* Sc3GaTi2O10 in #4: r2SCAN+U with the gap of HSE06, with independent particles film extinction coefficient at 248 nm 0.29, real part of the film's complex refractive index at 248 nm 2.92